| crystal | case | method | remark | Hf 4f7/2 chemical shift referenced to the substrate's own Hf 4f7/2 line [eV] | initial-state term of ΔEB(Hf 4f7/2) relative to the substrate line [eV] | core-hole screening contribution to the Hf 4f7/2 BE shift relative to the substrate signal [eV] |
|---|---|---|---|---|---|---|
| bare monoclinic-phase HfO2 (-111) substrate | surface Hf atom (bonded to 6 O, and to O of the adsorbate; 1.1 Å below the adsorbate-free surface's top heavy atom; one of 3 alike) beside the adsorbed product of the step Ti(OiPr)4 → Ti(OiPr)3* + OiPr*, coverage 0.76 per nm² | r2SCAN ΔSCF on r2SCAN+rVV10 geometries | its lab check passed, but had no case like this; the product may have lower forms; less sure for a transition metal in a compound | -0.02 | -0.06 | 0.04 |